First-principles data

Task: estimate the DFT (r2SCAN) result for an In atom (bonded to 6 O; 3.75 Å from the defect) at an O vacancy (charge 0; the missing O was bonded to 2 In and 1 Ga; nearest metals In at 1.7 Å, In at 2.1 Å, Ga at 2.4 Å, Ga at 3.1 Å and Ga at 3.4 Å) in melt-quenched amorphous InGaZnO₄ (quench rate 270 K/ps) (remark: not checked against measurements; a learned potential made the glass; the structure isn't a minimum in HSE06; with the core hole its sign may differ).
Answer: initial-state In 1s core-level shift (CLS) from the mean In binding energy in the defect-free film -0.36 eV and initial-state In 1s core-level binding energy shift relative to the same atom in the defect-free structure 0.09 eV

Q: What does DFT (r2SCAN) give for an In atom (bonded to 6 O; 3.68 Å from the defect) at interstitial H (charge +1; as a hydroxyl; nearest metals Zn at 2.5 Å, In at 2.5 Å, In at 2.6 Å, Ga at 2.7 Å and In at 3.1 Å) in amorphous In-Ga-Zn-O (In:Ga:Zn = 2:1:1) (remark: not checked against measurements; a learned potential made the glass; without the cell's charged background, about 0.2 eV higher per unit of positive charge; with the core hole its sign may differ)?
A: The initial-state In 1s core-level shift (CLS) from the mean In binding energy in the defect-free film is 0.11 eV and the initial-state In 1s core-level binding energy shift relative to the same atom in the defect-free structure is 0.00 eV.

Q: What does DFT (r2SCAN) give for an In atom (bonded to 5 O; 2.65 Å from the defect) at an O vacancy holding two H (charge +2; as one H on metal and a hydroxyl; the missing O was bonded to 2 In, 1 Ga and 1 Zn; nearest metals Ga at 1.7 Å, In at 2.2 Å, Zn at 2.6 Å, In at 2.7 Å and Ga at 3.7 Å) in amorphous In-Ga-Zn-O (In:Ga:Zn = 1:3:2) (remark: not checked against measurements; a learned potential made the glass; without the cell's charged background, about 0.2 eV higher per unit of positive charge; with the core hole its sign may differ)?
A: The initial-state In 1s core-level shift (CLS) from the mean In binding energy in the defect-free film is 1.05 eV and the initial-state In 1s core-level binding energy shift relative to the same atom in the defect-free structure is 0.86 eV.

Q: What does DFT (r2SCAN) give for an In atom (bonded to 6 O; to 4 O without the defect; 3.13 Å from the defect) at an O vacancy (charge +2; the missing O was bonded to 1 In, 1 Ga and 1 Zn; nearest metals Zn at 2.3 Å, Ga at 2.7 Å, In at 3.0 Å, In at 3.1 Å and Ga at 3.4 Å) in amorphous In-Ga-Zn-O (In:Ga:Zn = 2:1:2) (remark: not checked against measurements; a learned potential made the glass; without the cell's charged background, about 0.2 eV higher per unit of positive charge; with the core hole its sign may differ)?
A: The initial-state In 1s core-level shift (CLS) from the mean In binding energy in the defect-free film is -0.48 eV and the initial-state In 1s core-level binding energy shift relative to the same atom in the defect-free structure is -0.51 eV.